Simulation summary

According to DFT-PBEsol, ScZr2N in P63/mmc has a bulk modulus of 113 GPa. At the r²SCAN+rVV10 level, Zn(NH3)CO3 in Pna21 shows a bulk modulus of 25 GPa. According to DFT-r2SCAN, ThFe₂SiC in Cmcm has a bulk modulus of 144 GPa. According to DFT-r2SCAN, Zr2Mo2C3 in R-3m has a bulk modulus of 252 GPa. According to DFT-r2SCAN, CuNi₂Te₄ in Fd-3m has a bulk modulus of 75 GPa. At the DFT-r2SCAN level, CrNi2B4 in Immm shows a bulk modulus of 258 GPa. At the DFT-PBEsol level, pyrochlore Bi₂Ru₂O₇ shows a bulk modulus of 194 GPa. According to DFT-r2SCAN, Co24Pt5 in I-43m has a bulk modulus of 223 GPa. At the DFT-r2SCAN level, SrNi4As2 in P42/mnm shows a bulk modulus of 128 GPa. At the DFT-r2SCAN level, Nb₃P in I-4 shows a bulk modulus of 205 GPa. At the DFT-r2SCAN level, LiCr₂B₆ in P6/mmm shows a bulk modulus of 164 GPa. At the r²SCAN+rVV10 level, Pd₃InSnSe₂ in R-3m shows a bulk modulus of 82 GPa.